Simulation summary

At the DFT (LDA) level, ZrTi₂C₃ (space group I4/mmm) shows a mean density of states in a window of roughly ±0.2 eV centred on E_F of 0.144 states/eV per atom.

At the DFT (r2SCAN) level, Au₃Zn (112̄0) (space group P6̄m2) (8.7 Å slab) (remark: doubtful) shows a mean density of states in a window of roughly ±0.2 eV centred on E_F of 0.231 states/eV per atom.